Calculated properties

Boltzmann equation in PET-MAD, on a structure that the potential relaxed and DFT didn't gives NiPdS₂ [#84] (temperature: 300) a ratio of coherences' conductivity κC to total lattice thermal conductivity at 300 K (Boltzmann equation, machine-learned force field) of 0.58 %, a proportion of heat-carrying phonon scattering due to 4-phonon interactions at 300 K (Peierls-Boltzmann equation, machine-learning force field) of 7.7 %, a phonon mean free path at 50% cumulative lattice thermal conductivity at 300 K (BTE, machine-learning potential) of 183.0 nm, a lattice thermal conductivity along the a axis at 300 K from the Boltzmann transport equation with a machine learning interatomic potential of 27.17 W/mK, a lattice thermal conductivity κb at 300 K from BTE calculations with an ML potential of 27.17 W/mK and a lattice contribution to the c-axis thermal conductivity at 300 K from Boltzmann transport theory with a machine learning potential (MLP) of 27.73 W/mK.
HSE06 predicts that SrCd3O4 [P2/c] has a calculated band gap Eg of 2.0 eV.